Q: What does hybrid DFT (HSE06) give for Sb replacing N in hexagonal GaN (net spin 1 μB at charge +1 and 0 μB at charge 0) (remark: such values missed their lab check)?
A: The emission FWHM at 0 K for electron capture in charge state +1 is 0.39 eV and the PL FWHM (0 K, hole capture, initial charge 0) is 0.36 eV.

Q: What does HISS give for Cl replacing C in 4H-SiC (on the hexagonal site of C, net spin 1 μB at charge +2 and 0 μB at charge +1) (remark: the spin is unsure; such values missed their lab check)?
A: The emission FWHM at 0 K for electron capture in charge state +2 is 0.33 eV and the PL FWHM (0 K, hole capture, initial charge +1) is 0.51 eV.